formula & space group & system & method & theoretical minimum direct band gap [eV] \\
\hline
(010) thallium(III) selenide surface & C2/c, #15 & 6.3 Å film & HSE06 & 1.515 \\
ordered In$_{0.75}$Ga$_{0.25}$Se & Pm, #6 & 2D sheet, 2 layers & rSCAN & 1.472 \\